DFT results

Q: What does AK13 give for Cu2CdSiS4 (space group #121)?
A: The m_e* is 0.34 m_e.